| Crystal | Space group | Functional | Electron m* (∥ c) [mₑ] | Electron effective mass along [100] [mₑ] | m_e* along b [mₑ] |
|---|---|---|---|---|---|
| TlSbO4 | #65 | r²SCAN | 0.14 | 0.16 | 0.22 |